Computed values

## MoNbTi2N4 (#164), neutral missing Mo atom (V_Mo), 32-atom cell
LAK results
electronic DOS in a window of about ±0.4 eV centered on the Fermi energy: 0.601 states/eV per atom

## ordered Ta0.25Nb0.75O2 (#65)
r²SCAN results
electronic DOS in a window of about ±0.4 eV centered on the Fermi energy: 0.343 states/eV per atom

## Nb2HfCN2 (#164), Si incorporated on the C sublattice (Si_C), 1 in 4
GGA-PBE results
electronic DOS in a window of about ±0.4 eV centered on the Fermi energy: 0.352 states/eV per atom

## ferrite (iron), substitutional Cr impurity (Cr_Fe), 1 in 32
GGA-PBE results
remark: doubtful
electronic DOS in a window of about ±0.4 eV centered on the Fermi energy: 0.836 states/eV per atom
electron spin polarization in an energy window around E_F: 18.14 %
total magnetic moment per cell: 68.83 Bohr magnetons
maximum spin magnetic moment on a single atom: 2.519 Bohr magnetons

## VRb4S4 (#215), neutral S self-interstitial (S_i), 36-atom cell
GGA-PBE results
electronic DOS in a window of about ±0.4 eV centered on the Fermi energy: 0.296 states/eV per atom
electron spin polarization in an energy window around E_F: 61.66 %
total magnetic moment per cell: 1.999 Bohr magnetons
maximum spin magnetic moment on a single atom: 0.834 Bohr magnetons

## Hf3Ti2N5 (R-3m), Zr substituting for Hf (site 1 of 2), 8.33% Zr
GGA-PBE results
electronic DOS in a window of about ±0.4 eV centered on the Fermi energy: 0.364 states/eV per atom

## VTiO4 (#65), neutral missing O atom (Va_O) (next to 2 Ti and 1 V), 24-atom cell
LDA results
remark: doubtful: the average over energy may be far from the value at the Fermi level itself, and can even change the other way
electronic DOS in a window of about ±0.4 eV centered on the Fermi energy: 0.505 states/eV per atom
electron spin polarization in an energy window around E_F: 72.36 %

## TaNb3P4 (Pmm2), under -1.2% of biaxial strain in the (010) plane ({100} on the underlying tetragonal axes)
r²SCAN results
remark: doubtful: the average over energy may be far from the value at the Fermi level itself, and can even change the other way
electronic DOS in a window of about ±0.4 eV centered on the Fermi energy: 0.189 states/eV per atom

## delta3-molybdenum mononitride, In incorporated on the Mo sublattice (In_Mo) (site 1 of 2), 1 in 16
r²SCAN results
electronic DOS in a window of about ±0.4 eV centered on the Fermi energy: 0.383 states/eV per atom

## Zr2Pt3S3Se7 (P3m1)
r²SCAN+D3(BJ) results
electronic DOS in a window of about ±0.4 eV centered on the Fermi energy: 0.110 states/eV per atom

## Sc2YN3 (#139), Pb incorporated on the Sc sublattice (Pb_Sc), 1 in 10
GGA-PBE results
remark: doubtful
electronic DOS in a window of about ±0.4 eV centered on the Fermi energy: 0.114 states/eV per atom

## 2H-niobium diselenide (#194)
r²SCAN+D3(BJ) results
remark: doubtful
electronic DOS in a window of about ±0.4 eV centered on the Fermi energy: 0.695 states/eV per atom

## Au (Fm-3m), neutral Au vacancy, 27-atom cell
GGA-PBE results
remark: doubtful
electronic DOS in a window of about ±0.4 eV centered on the Fermi energy: 0.356 states/eV per atom

## Ta5Ge3 (#69)
GGA-PBEsol results
electronic DOS in a window of about ±0.4 eV centered on the Fermi energy: 0.375 states/eV per atom

## MoNbSe4 (#51), S incorporated on the Se sublattice (S_Se) (next to 1 Mo and 2 Nb), 1 in 16
GFN1-xTB (tight binding) results
electronic DOS in a window of about ±0.4 eV centered on the Fermi energy: 0.546 states/eV per atom

## InYN2 (#123)
rev-vdW-DF2 results
electronic DOS in a window of about ±0.4 eV centered on the Fermi energy: 0.046 states/eV per atom

## ordered Sn0.25Ge0.125Si0.625 (#160), Ga incorporated on the Si sublattice (Ga_Si) (next to 4 Sn), 5% Ga
GGA-PBEsol results
electronic DOS in a window of about ±0.4 eV centered on the Fermi energy: 0.106 states/eV per atom

## Sn3Hf3O2 (#189)
SCAN results
electronic DOS in a window of about ±0.4 eV centered on the Fermi energy: 0.532 states/eV per atom

## HfZrTiSe6 (P3m1), Br substituting for Se (site 5 of 6), 4.17% Br
PBE+D3(BJ) results
electronic DOS in a window of about ±0.4 eV centered on the Fermi energy: 0.251 states/eV per atom

## D03 LaMg3
GGA-PBEsol results
electronic DOS in a window of about ±0.4 eV centered on the Fermi energy: 0.508 states/eV per atom

## NbW3Se8 (Pmm2), neutral Se vacancy (site 1 of 4), 24-atom cell
PBE+D3(BJ) results
electronic DOS in a window of about ±0.4 eV centered on the Fermi energy: 0.311 states/eV per atom

## C54 titanium digermanide, Ta incorporated on the Ti sublattice (Ta_Ti), 12.5% Ta
optB88-vdW results
electronic DOS in a window of about ±0.4 eV centered on the Fermi energy: 0.364 states/eV per atom

## Ag4Mg3Li (#229)
r²SCAN results
electronic DOS in a window of about ±0.4 eV centered on the Fermi energy: 0.292 states/eV per atom

## Sr2TiMoO6 (I4/m), Fe substituting for Ti, 1 in 4
GGA-PBE results
electronic DOS in a window of about ±0.4 eV centered on the Fermi energy: 0.290 states/eV per atom
electron spin polarization in an energy window around E_F: -20.54 %
maximum spin magnetic moment on a single atom: 3.589 Bohr magnetons

## Ge7C (#215)
GFN1-xTB (tight binding) results
electronic DOS in a window of about ±0.4 eV centered on the Fermi energy: 0.134 states/eV per atom
modulus of rigidity (Hill average): 36.21 GPa
polycrystalline Young's modulus (Hill): 94.96 GPa
highest Γ-point phonon frequency of the simulation cell: 310.6 cm-1
mixing energy relative to C and Ge in the Fd-3m structure: 428.7 meV atom⁻¹
Voigt-Reuss-Hill Poisson ratio ν_VRH: 0.311

## body-centered cubic tungsten, substitutional Ni impurity (Ni_W), 1 in 32
r²SCAN results
electronic DOS in a window of about ±0.4 eV centered on the Fermi energy: 0.484 states/eV per atom

## ordered Hf0.5Ti0.5C (#166)
GGA-PBEsol results
electronic DOS in a window of about ±0.4 eV centered on the Fermi energy: 0.163 states/eV per atom

## Zn3Ni4La2Ge3 (#191)
GGA-PBEsol results
electronic DOS in a window of about ±0.4 eV centered on the Fermi energy: 0.543 states/eV per atom

## Ni2PtMnMo4 (#123)
PBE+rVV10L results
electronic DOS in a window of about ±0.4 eV centered on the Fermi energy: 0.715 states/eV per atom

## CrTi2ZrN4 (P1)
r²SCAN results
electronic DOS in a window of about ±0.4 eV centered on the Fermi energy: 0.411 states/eV per atom
electron spin polarization in an energy window around E_F: -3.57 %
maximum spin magnetic moment on a single atom: 2.151 Bohr magnetons

## Ni2Co3Si10 (#2)
GGA-PBE results
electronic DOS in a window of about ±0.4 eV centered on the Fermi energy: 0.206 states/eV per atom

## CrTi7CN3 (#5)
GGA-PBEsol results
electronic DOS in a window of about ±0.4 eV centered on the Fermi energy: 0.542 states/eV per atom
enthalpy of mixing ΔH_mix from the C222 end members Ti8CN3 and Cr8CN3: 7.826 meV atom⁻¹